Simulation summary

Crystal  Case  Method  Remark  E_seg, 6th atomic layer → surface-layer 3-fold site, negative if favorable [eV]  Energy change on moving the atom from the sixth layer to the third layer [eV]
clean Ge(111)-(2×2) with adatoms  neutral N atom on Ge's site, 1.66 nm² simulation cell  HSE06-D3(BJ)//r²SCAN+rVV10  r2SCAN+rVV10 missed its lab check; may include the trapping of the dopant's carrier  -1.73  -0.91